Computed values

r²SCAN+U run on LuCoO2 [R-3m] finished: electron density-of-states effective mass = 1.4 m₀, NC (300 K) = 4.1e+19 per cm³, spacing of the two lowest conduction bands in the spin channel of the CBM = 0.35 eV, hole mass = 1.0 m₀, hole DOS effective mass = 3.3 m₀, valence-band effective DOS at 300 K = 1.5e+20 per cm³
r²SCAN+rVV10 run on Fr4CrTe4 [I-42m] finished: electron density-of-states effective mass = 5.1 m₀, NC (300 K) = 2.9e+20 per cm³, spacing of the two lowest conduction bands in the spin channel of the CBM = 0.01 eV, hole mass = 7.0 m₀, hole DOS effective mass = 9.2 m₀, valence-band effective DOS at 300 K = 7e+20 per cm³